## Ga6P5As in P31m, (10-10) surface, 17.4 Å film
PBEsol+D3(BJ) results
EA: 3.94 eV

## AlGaN4Sc2 in C2/m, (010) face, t_film = 7.7 Å
EV93 results
EA: 2.26 eV

## Pt2Se10Sn2Ti in C2/m, 2D form, 1 ML
r²SCAN+D3(BJ) results
EA: 5.40 eV

## Al2InSb3 in C2, (100) face, t_film = 6.7 Å
r²SCAN results
EA: 4.62 eV

## O4SiTi in P2_1/c, (001) face, t_film = 9.5 Å
HISS results
EA: 3.57 eV

## ScNbO4 in C2/m, (110) surface, 11.1 Å film
HSE06 results
EA: 2.91 eV

## BrClZr, Br_{Cl}^× in a sheet, supercell of 36 atoms
LDA results
remark: doubtful
EA: 3.22 eV

## BNaO4Ti in I-4, (100) face, t_film = 4.9 Å
HISS results
EA: 0.87 eV